Computed values

According to SevenNet-l3i5 (machine-learned potential), a neutral Ti vacancy in rutile TiO2 (P42/mnm) (24-atom cell, O-rich) has a defect formation energy of 5.3 eV.
According to PBEsol, a neutral Al-on-Ga antisite in GaAlSbAs (R3m) (28-atom cell, from the pure elements) has a defect formation energy of 0.0 eV.
According to PET-OMat-S+D3(BJ) (machine-learned potential), a neutral S vacancy in In4Te2SeS (P3m1) (32-atom cell, from the pure elements) has a defect formation energy of 2.6 eV.
According to PBEsol, a neutral Al interstitial in Al2PSb (P3m1) (36-atom cell, from the pure elements) (remark: doubtful) has a defect formation energy of 1.9 eV.
According to r2SCAN, the neutral H interstitial in CV₂ (P-3m1) (under +2.25% of biaxial strain in the (0001) plane, 27-atom cell, C-rich) (remark: doubtful: it includes the strain energy of another functional's geometry) has a defect formation energy of -0.5 eV.
According to PET-OMat-S (machine-learned potential), a neutral Mo vacancy (site 1 of 2) in WMoN2 (P3m1) (32-atom cell, from the pure elements) has a defect formation energy of 0.1 eV.
At the PBE+D3(BJ) level, the neutral H interstitial in Ga₄Te₂SeS (P3m1) (32-atom cell, from the pure elements) shows a defect formation energy of 1.2 eV.
At the PBE level, a neutral Cd monovacancy in stannite Cu₂CdSnTe₄ (32-atom cell, from the pure elements) shows a defect formation energy of 1.5 eV.
At the LDA level, a neutral W monovacancy (next to 3 C and 3 N) in NbW₂C₂N (P3m1) (24-atom cell, from the pure elements) shows a defect formation energy of 5.7 eV.
At the PBE+D4 level, a neutral Ga monovacancy in GaAlS₃ (P-1) (30-atom cell, from the pure elements) (remark: doubtful: it includes the strain energy of another functional's geometry) shows a defect formation energy of 4.1 eV.
According to PBE, a neutral Mo vacancy in TiNbMo2 (C2/m) (32-atom cell, from the pure elements) has a defect formation energy of 3.2 eV.
According to LDA, a neutral Ta vacancy in Ta2NbAl9 (C2/m) (24-atom cell, from the pure elements) has a defect formation energy of 2.1 eV.
At the MACE-MPA-0 (machine-learned potential) level, neutral antisite Hf on the Zr sublattice in HfZrO₃S (Pmm2) (24-atom cell, from the pure elements) shows a defect formation energy of -0.5 eV.
According to PBE, a neutral Sc monovacancy in Sc₂InN₃ (I4/mmm) (30-atom cell, from the pure elements) has a defect formation energy of 8.8 eV.
According to r2SCAN, a neutral Rh monovacancy in Cu3Au-type HfRh₃ (32-atom cell, Hf-rich) has a defect formation energy of 1.6 eV.
According to r2SCAN, neutral antisite Co on the Si sublattice (next to 2 Co and 2 Ni) in Co₃NiSi₈ (Cmmm) (24-atom cell, from the pure elements) (remark: doubtful: it includes the strain energy of another functional's geometry) has a defect formation energy of 1.3 eV.
According to MACE-MPA-0 (machine-learned potential), a neutral Pd vacancy in a sheet of PdS2 (24-atom cell, S-rich) has a defect formation energy of 1.2 eV.
At the PBEsol level, a neutral Ga monovacancy in InGaN₂ (Pmc2₁) (32-atom cell, from the pure elements) shows a defect formation energy of 7.6 eV.
At the PBE level, a neutral Sb monovacancy (next to 3 Se and 3 Te) in a sheet of Sb₂Se₂Te (under +1.5% of biaxial strain in its plane, 35-atom cell, from the pure elements) shows a defect formation energy of 2.1 eV.
According to r2SCAN, a neutral O monovacancy (site 6 of 8) in Sn₄Si₃GeO₁₆ (Imm2) (24-atom cell, from the pure elements) (remark: doubtful: it includes the strain energy of another functional's geometry) has a defect formation energy of 4.6 eV.
At the r2SCAN level, a neutral Ge monovacancy (next to 4 Ge) in Ge₂Si₃ (C2/m) (30-atom cell, Si-rich) (remark: doubtful) shows a defect formation energy of 2.8 eV.
According to SevenNet-0+D3(BJ) (machine-learned potential), neutral antisite S on the Sn sublattice in TiSnS₄ (P-3m1) (24-atom cell, from the pure elements) has a defect formation energy of 2.6 eV.
At the r2SCAN level, a neutral C monovacancy in Zr₂CS MAX phase (P6₃/mmc) (32-atom cell, from the pure elements) shows a defect formation energy of 3.5 eV.
According to MACE-MPA-0+D3(BJ) (machine-learned potential), a neutral native Ga interstitial in Ga₂CS (R3m) (28-atom cell, from the pure elements) has a defect formation energy of 1.8 eV.